Computed values

crystal, symmetry, system, functional, electron affinity [eV], measured
Sb2Se2Te, -, "V_Se[0] defect in a sheet, 35-atom simulation cell", HSE03, 4.57, -
AlSb, F-43m, "(110) surface, 4.4 Å film", HSE06@PBE, 3.50, "electron affinity 3.65 eV (single crystal, (110) face, photoelectric threshold minus gap)"
zinc-blende CdSe, F-43m, "(110) surface, 10.7 Å film", PBE+D3(BJ), 4.35, "CdSe (hexagonal, P63mc): electron affinity 4.95 eV"
Ga3PAs2, "P3m1, No. 156", "(11-20) surface plane, 9.9 Å thin film", r2SCAN+D3(BJ), 4.23, -
hexagonal-diamond germanium, "P63/mmc, No. 194", "(0001) surface plane, d_slab = 16.5 Å, hydrogen termination", r²SCAN, 3.96, -
MgSn2Br6 (magnesium tin bromide), "P-31m, No. 162", "(10-10) surface plane, 18.2 Å thin film", DFT-LDA, 4.17, -
SrMgSe2 (strontium magnesium selenide), "P4/mmm, No. 123", "(110) surface plane, 14.8 Å thin film", r²SCAN, 3.06, -
monoclinic lithium metaborate, -, "(010) surface plane, 8.7 Å thin film", GGA-PBEsol, 1.15, -